Simulation summary

- reaction H2* → 2 H* on Al-terminated γ-TiAl(110) precovered with 10.2 CH3 per nm², supercell area of 1.37 nm²: RPBE//rev-vdW-DF2 (remark: the surface itself rearranges; the layer rearranges into a lower form than its reference; the layer has a lower arrangement that the search missed; counts from the reactant's rearranged layer; may include a further rebuilding of the surface) reaction barrier measured from the adsorbed reactant 1.48 eV, activation barrier for the back reaction starting from separately adsorbed products 2.64 eV
- AlHI* → AlI* + H* on the Al-terminated NiAl(100) surface: rev-vdW-DF2 (remark: this method missed its lab check) reaction barrier measured from the adsorbed reactant 0.35 eV